{"formula": "low-density a-InGaZnO4 (ρ = 4.75 g/cm³)", "case": "Ga atom (bonded to 4 O at 1.84 to 1.91 Å), defect-free, quenched sample 3", "xc": "r2SCAN", "remark": "such values missed their lab check; a learned potential made the glass", "⁷¹Ga NMR quadrupolar coupling parameter C_Q [MHz]": 21.0, "electric field gradient asymmetry parameter": 0.36}
{"formula": "amorphous oxide with a metal composition of In:Ga:Zn = 3:1:1", "case": "Ga atom (bonded to 4 O; 3.83 Å from the defect) at an O vacancy (charge 0; the missing O was bonded to 2 In and 2 Zn; nearest metals In at 1.7 Å, Zn at 2.1 Å, In at 2.2 Å, Zn at 2.6 Å and Ga at 3.2 Å)", "xc": "LAK on r²SCAN geometries", "remark": "such values missed their lab check; a learned potential made the glass; the sign means little, as η is near 1", "⁷¹Ga NMR quadrupolar coupling parameter C_Q [MHz]": 22.0}